bcc W(100) with one adsorbed Si atom per cell (161 Å² surface cell) was studied in r2SCAN meta-GGA (remark: the bare face reconstructs in this cell), where its mean length of the W–Si bonds joining the added atoms to the substrate equals 2.58 angstrom.